Calculated properties

- cassiterite (stannic oxide), In-for-Sn substitution next to an In-for-Sn substitution, charge 0, spin 1, about Cs symmetry, nucleus: Sn with 6 O at 2.01 to 2.13 Å, 2.13 Å from the atom with the most spin: PBEsol on HSE06 geometries (remark: not a gapped ground state in this method; the isotropic part lacks core polarization) a_iso(¹¹⁹Sn) 96.1 MHz, A_dip(¹¹⁹Sn) (A∥ = A_iso + 2A_dip) 2.34 MHz